C adatom on Ir(111) precovered with 5.8 O atoms per nm², surface cell area 1.03 nm² by rev-vdW-DF2 => shortest bond from adsorbate C to surface Ir 1.94 Å